DFT results

Th₅Ir₂Pt₂Cd (P2/m); r2SCAN; formation energy: -0.96 eV/atom